{"compound": "Sc4GeC2As", "space_group": "P-6m2, no. 187", "method": "DFT-r2SCAN", "bandwidth of hyperbolic dispersion [eV]": 0.78, "average interband ε₂ between 800 and 2500 nm": 7.3}
{"compound": "CaLa", "space_group": "P-3m1", "method": "DFT-r2SCAN", "bandwidth of hyperbolic dispersion [eV]": 0.00, "average interband ε₂ between 800 and 2500 nm": 35}
{"compound": "intermetallic Mg2HfPd2", "space_group": "Cmmm, no. 65", "method": "DFT-r2SCAN", "bandwidth of hyperbolic dispersion [eV]": 0.00, "average interband ε₂ between 800 and 2500 nm": 28}
{"compound": "intermetallic Ca5Pd4Pt", "space_group": "P4/mmm, no. 123", "method": "DFT-r2SCAN", "bandwidth of hyperbolic dispersion [eV]": 0.00, "average interband ε₂ between 800 and 2500 nm": 40}
{"compound": "calcium copper antimonide Ca2CuSb2", "space_group": "Cmc2_1, no. 36", "method": "r2SCAN+rVV10", "bandwidth of hyperbolic dispersion [eV]": 0.00, "average interband ε₂ between 800 and 2500 nm": 11}
{"compound": "ordered Mg0.5Zn2.5Rh2", "space_group": "C2/m, no. 12", "method": "DFT-r2SCAN", "bandwidth of hyperbolic dispersion [eV]": 0.00, "average interband ε₂ between 800 and 2500 nm": 29}
{"compound": "intermetallic MgTa4Pt5", "space_group": "P4/mmm, no. 123", "method": "DFT-r2SCAN", "bandwidth of hyperbolic dispersion [eV]": 0.00, "average interband ε₂ between 800 and 2500 nm": 40}
{"compound": "palladium gold phosphide Pd5AuP2", "space_group": "Immm, no. 71", "method": "DFT-r2SCAN", "bandwidth of hyperbolic dispersion [eV]": 0.00, "average interband ε₂ between 800 and 2500 nm": 41}
{"compound": "V4AuGeC2", "space_group": "P-6m2, no. 187", "method": "DFT-r2SCAN", "bandwidth of hyperbolic dispersion [eV]": 0.00, "average interband ε₂ between 800 and 2500 nm": 45}
{"compound": "nickel iridium silicide NiIrSi", "space_group": "Pnma, no. 62", "method": "DFT-r2SCAN", "bandwidth of hyperbolic dispersion [eV]": 0.00, "average interband ε₂ between 800 and 2500 nm": 41}
{"compound": "intermetallic Ag3In4", "space_group": "P6/mmm, no. 191", "method": "DFT-r2SCAN", "bandwidth of hyperbolic dispersion [eV]": 0.00, "average interband ε₂ between 800 and 2500 nm": 65}
{"compound": "intermetallic Sr3RhCu", "space_group": "P2_1/m, no. 11", "method": "DFT-r2SCAN", "bandwidth of hyperbolic dispersion [eV]": 0.00, "average interband ε₂ between 800 and 2500 nm": 22}
{"compound": "intermetallic Sm3Tl5", "space_group": "Cmcm, no. 63", "method": "DFT-r2SCAN", "bandwidth of hyperbolic dispersion [eV]": 0.00, "average interband ε₂ between 800 and 2500 nm": 41}
{"compound": "lanthanum indium germanide La2In5Ge", "space_group": "Pbam, no. 55", "method": "DFT-r2SCAN", "bandwidth of hyperbolic dispersion [eV]": 0.00, "average interband ε₂ between 800 and 2500 nm": 48}
{"compound": "Pd3Zn2Al2", "space_group": "R-3m", "method": "DFT-r2SCAN", "bandwidth of hyperbolic dispersion [eV]": 0.00, "average interband ε₂ between 800 and 2500 nm": 29}
{"compound": "intermetallic Y2RhZn", "space_group": "P4/mmm, no. 123", "method": "DFT-r2SCAN", "bandwidth of hyperbolic dispersion [eV]": 0.00, "average interband ε₂ between 800 and 2500 nm": 19}